According to PET-OMat-S (machine-learned potential), Tl2Ru3IrSc6 (I4mm, tetragonal) has a transverse speed of sound in a polycrystal of 2.346 km/s and an elastic Debye temperature of 292.7 K.
At the HSE06 level, In2Zn2LaBa (P-3m1, trigonal) shows a transverse speed of sound in a polycrystal of 2.128 km/s and an elastic Debye temperature of 228.3 K.
At the PET-OMat-S (machine-learned potential) level, SnAlNaTe3Se (P1, triclinic) shows a transverse speed of sound in a polycrystal of 1.288 km/s and an elastic Debye temperature of 128.8 K.
According to CAM-B3LYP, K3Lu3SeS5 (P31m) has a transverse speed of sound in a polycrystal of 2.454 km/s and an elastic Debye temperature of 273.3 K.